Simulation summary

We ran DFT-r2SCAN on rock salt AlN with Sr on 8.33% of the cation sites and Ti on 8.33% of the cation sites (stress-free, one quasi-random Al40Sr4Ti4N48 cell) (remark: the same calculation in HSE06 missed its lab check) and found that its calculated band gap (counting any defect levels) is 1.86 eV.
We ran DFT-r2SCAN on a Zn atom (bonded to 4 O; 3.69 Å from the defect) at interstitial H (charge -1; as a hydroxyl; nearest metals Zn at 2.3 Å, Zn at 2.5 Å, Zn at 2.5 Å, Zn at 2.6 Å and Zn at 2.9 Å) in amorphous oxide with a metal composition of In:Ga:Zn = 1:1:4 (remark: not checked against measurements; a learned potential made the glass; metals trap two of the electrons, and in HSE06 such forms are almost never as stable as charge +1; includes a lasting rearrangement of the glass; without the cell's charged background, about 0.2 eV higher per unit of positive charge; with the core hole its sign may differ) and found that its initial-state ΔBE(Zn 1s) vs. the Zn mean in the defect-free film is -0.26 eV and its initial-state Zn 1s core-level shift (CLS) from the same atom's binding energy in the pristine structure is -0.10 eV.
When zinc blende Al0.67Sc0.33N co-doped with 8.33% Zn and 8.33% Ti on the cation sites (stress-free, one quasi-random Al24Sc16Ti4Zn4N48 cell) is calculated with DFT (LDA) (remark: not checked against measurements), the a lattice parameter is 4.525 Å.
We ran ωB97X-D3(BJ) on the transition state of the gas-phase ligand exchange Pt(acac)2 + SiCl4 → Pt(acac)Cl + SiCl3OC(CH3)(CHC(CH3)(O)) (singlet path, step 2 of 2; acac: acetylacetonate) and found that its Si–O separation for the bond created by the reaction is 1.74 Å and its Si-O Mayer bond order (bond formed by the reaction) is 0.89.
When aqueous H2O2/F⁻ oxidation of the Si-Ge bond in a SiH(OH)2-GeH3 cluster representing SiGe (3 further explicit waters, etchant at 1 mol/L, its parts already together, multistep oxidation) is calculated with ωB97M-V/C-PCM//B3LYP-D4 (remark: this method missed its lab check; ωB97M-V's barriers for Ge and SiGe are far above those from measured etch rates), the ΔG‡(25 °C, largest rise from reactants or any earlier minimum) is 54.4 kJ/mol and the log10 of the Eyring rate constant per bond (s⁻¹) at 25 °C and 1 M preassociated etchant is 3.3.
When the etch step (*NH)2(*O)SiF + HF(g) + HF(g) → (*NH)(*O)SiF2 + *NH2 + HF(g) (HF breaking the Si-N back bond, with a second HF as the proton's relay) on amorphous Si2N2O with 1.7 × 10¹⁴ NH2/cm², 3.4 × 10¹⁴ OH/cm² and 3.4 × 10¹⁴ NH/cm² (at the Si that starts bonded to F at 1.59, O at 1.64, N at 1.69 and N at 1.71 Å, whose 1.71 Å bond breaks, 1.18 nm² cell) is calculated with r2SCAN+rVV10 (remark: not checked against measurements; its edge-sharing tetrahedra may be unusually reactive; one patch of a glass that a learned potential made; one site of one small amorphous model; the surface is metastable, as it has a lower form), the reaction energy from separated reactants to separated products is -1.37 eV, the ΔE_rxn from isolated reactants to adsorbed products (before desorption) is -1.75 eV and the desorption energy E_des of the volatile product is 0.38 eV.
We ran r2SCAN+rVV10//rev-vdW-DF2 on (CH3)3CNH2* → CH3C(CH2)(CH3)NH2* + H* on acac-precovered Ru(0001) (2.5 acac/nm²) (1.59 nm² cell, acac: acetylacetonate) (remark: the same calculation in rev-vdW-DF2 missed its lab check on clean surfaces' barriers; any barrier to entering the layer is left out) and found that its energy of the activated complex relative to the reactant in the gas phase is -0.56 eV.
We ran DD-PBE0 on HSE06 geometries on a pair made of a hafnium atom occupying a silicon lattice site and a nitrogen vacancy in β-Si3N4 (P63/m) (charge -2, spin 1/2, on the N site with 3 Si at a mean 1.74 Å, about Cs symmetry) and found that its integrated spin density summed over all Hf sites is 0.46 electrons, its integrated spin density summed over all N sites is 0.24 electrons and its integrated spin density summed over all Si sites is 0.30 electrons.
We ran r2SCAN+rVV10 on the band of the antisymmetric Hf-Cl stretch of Cl bonded to Hf and Rh (one mode per cell) at the reacting site after the step HfCl4 → HfCl3* + Cl* on bare Rh(111) surface (1.0 nm² cell) (remark: not checked against measurements; noisy force constants; the product may have lower forms) and found that its integrated IR absorption intensity per cell, polarised along the surface normal is 0.6 km/mol.
When an O atom (bonded to 1 In, 1 Ga and 2 Zn at 1.98 to 2.15 Å) in amorphous oxide with a metal composition of In:Ga:Zn = 2:1:3 (defect-free, quenched sample 3) is calculated with LAK on r2SCAN geometries (remark: such values missed their lab check; a learned potential made the glass; the sign means little, as η is near 1), the ¹⁷O quadrupole coupling C_Q (eQV_zz/h) is 2.31 MHz.
We ran DFT-PBEsol on an unsupported (111) film with a thickness of 4 nm, made of Co (Fm-3m) (20 atomic layers) and found that its geometry-optimised interlayer separation (layers 1 and 2 from the top) is 1.936 Å, its geometry-optimised interlayer separation (layers 2 and 3 from the top) is 2.036 Å and its geometry-optimised interlayer separation (layers 3 and 4 from the top) is 1.983 Å.
We ran DFT-HSE06 on a near-interface O interstitial at Al2O3 on GaN(0001) (2.2 Å into the GaN from interface 1, the Ga face, (0001), of GaN against Al2O3, bonded to 4 Ga at charge +2, bonded to 3 Ga at charge -2) (remark: one site in one model; a metastable level; not converged with the cell's size; this method missed its lab check) and found that its Fermi level position above the GaN VBM where the stable charge state changes between -1 and -2 is 1.93 eV, its energy from the -1/-2 defect transition level up to the GaN CBM is 1.28 eV, its ε(-1/-2) − E_VBM, a-Al2O3 is 2.33 eV and its (-1/-2) charge transition level below the CBM of amorphous Al2O3 is 3.10 eV.